DFT results

LiAgSO4 (I-4, No. 82) by r2SCAN => formation enthalpy -1.54 eV/atom
CaLaZn (I4mm, No. 107) by PBEsol => formation enthalpy -0.15 eV/atom
Zr2Ru3NiSi3 (Amm2, No. 38) by PET-OMat-S (machine-learned potential) => formation enthalpy -0.71 eV/atom
RhAl3S6 (R-3, No. 148) by mBEEF (remark: doubtful: it includes the strain energy of another functional's geometry) => formation enthalpy -0.97 eV/atom
TbPtP (P-6m2) by PET-OMat-S (machine-learned potential) => formation enthalpy -1.37 eV/atom
AlGa3Ge2O10 (Cm) by TM (remark: doubtful: it includes the strain energy of another functional's geometry) => formation enthalpy -2.03 eV/atom
Ir2Co3Ag (P3m1, No. 156) by r2SCAN => formation enthalpy 0.14 eV/atom
ordered In0.5Ga0.5P0.25Sb0.75 (R-3m, No. 166) by OFR2 (remark: doubtful: it includes the strain energy of another functional's geometry) => formation enthalpy -0.02 eV/atom
WRuCu2Al6 (Amm2) by SOGGA (remark: doubtful: it includes the strain energy of another functional's geometry) => formation enthalpy -0.18 eV/atom
ordered BaSi0.75Ge2.25 (Cm, No. 8) by HSE06 (remark: doubtful: it includes the strain energy of another functional's geometry) => formation enthalpy -0.24 eV/atom
CaTlSCl (R3m, No. 160) by r2SCAN+rVV10 => formation enthalpy -1.84 eV/atom
Y4N2SSe2 (C2/m) by r2SCAN => formation enthalpy -2.21 eV/atom
MnAg8Cu2 (C2/m, No. 12) by HSE06 (remark: doubtful: it includes the strain energy of another functional's geometry) => formation enthalpy 0.05 eV/atom
Cu3AgCd2Ge2S4Se4 (C2, No. 5) by HSE06 => formation enthalpy -0.47 eV/atom
LaPdGa (P-62m) by r2SCAN+rVV10+SOC (remark: doubtful: it includes the strain energy of another functional's geometry) => formation enthalpy -0.88 eV/atom
WMo2Ge6 (Immm, No. 71) by LDA (remark: doubtful: it includes the strain energy of another functional's geometry) => formation enthalpy -0.16 eV/atom
Zr6BSb2 (P-62m) by PBEsol => formation enthalpy -0.67 eV/atom
FeCo2B (Pna2_1, No. 33) by PBEsol => formation enthalpy -0.24 eV/atom
ordered BaInAs0.25P0.75 (Pm, No. 6) by r2SCAN => formation enthalpy -0.97 eV/atom
LaLuTa2N4O2 (Fmm2, No. 42) by LDA (remark: doubtful: it includes the strain energy of another functional's geometry) => formation enthalpy -2.20 eV/atom
Y6Zn3SiGe2 (C2/m) by r2SCAN+D3(BJ) => formation enthalpy -0.60 eV/atom
Ta2WVS8 (Pmm2, No. 25) by SevenNet-l3i5 (machine-learned potential) (remark: doubtful: it includes the strain energy of another functional's geometry) => formation enthalpy -0.93 eV/atom
Ba2SrIn2As3P (Cm) by HSE06 => formation enthalpy -0.97 eV/atom
YIr4Ge6 (I-42m, No. 121) by r2SCAN => formation enthalpy -0.52 eV/atom
Y6SiTe3S2 (C2/m) by PBEsol => formation enthalpy -1.61 eV/atom
Ba3Sr2CaO6 (P-62m) by PBEsol => formation enthalpy -2.69 eV/atom
MgHf3Ti2Ni6 (Immm, No. 71) by r2SCAN => formation enthalpy -0.39 eV/atom
Zr3Ge2 (P4/mbm) by TM (remark: doubtful: it includes the strain energy of another functional's geometry) => formation enthalpy -0.97 eV/atom
SrRhAuGa2 (P4/nmm, No. 129) by r2SCAN => formation enthalpy -0.71 eV/atom
La3As2S (Immm, No. 71) by PBEsol => formation enthalpy -1.80 eV/atom
Ba8Au2P2TeSeS2 (Pm) by r2SCAN => formation enthalpy -1.65 eV/atom
In5GaP4As2 (Cm, No. 8) by PBEsol => formation enthalpy -0.22 eV/atom